Simulation summary

clean Mo(110) surface, Mo(CO)6 adsorbed on a full inhibitor layer of 2,2,6,6-tetramethyl-3,5-heptanedione (enol) (bound by Hthd → C11H19O2* + ½ H2; 1.3 per nm²), slab cell with a surface area of 1.54 nm²
functional: transition-state theory on optB88-vdW//r²SCAN+rVV10
remark: not checked against measurements; it binds more strongly between the inhibitors; with estimated vibrations
common logarithm of k_des in s⁻¹ for the molecularly adsorbed species leaving intact at 150 °C: 11.7

CH3NCH2_ads → CH3NCH_ads + H_ads on aluminum-terminated RuAl(100)
functional: rev-vdW-DF2
remark: this method missed its lab check
energy barrier for the surface reaction from the adsorbed initial state: 0.51 eV
apparent activation barrier, referenced to the gas-phase reactant: -1.13 eV

Si(nPr)Cl3 adsorbed on bare Cu(111), molecularly adsorbed at 1.14 per nm²
functional: r²SCAN+rVV10
remark: this method missed its lab check; at best metastable, as a reacted form is lower in r2SCAN+rVV10
ΔE_ads (negative means binding): -0.75 eV

OH-terminated amorphous SiO2 (4.1 OH nm⁻²), reaction [C7H18NO2Si]* + Ru(tmm)(CO)3 → [C7H18NO2Si]Ru(tmm)(CO)2* + CO (Ru(tmm)(CO)3 = tricarbonyl(trimethylenemethane)ruthenium) at a full inhibitor layer of (3-aminopropyl)triethoxysilane (bound by APTES + H* → SiC7H18NO2* + C2H6O; 1.4 per nm²), less one molecule per cell,, slab cell with a surface area of 1.45 nm²
functional: r²SCAN+rVV10
remark: not checked against measurements; one patch of a glass that a learned potential made; the slab has a lower form
ΔEr for forming the adsorbed products from the non-interacting reactants: 0.47 eV
ΔE, separated reactants → separated products: 0.72 eV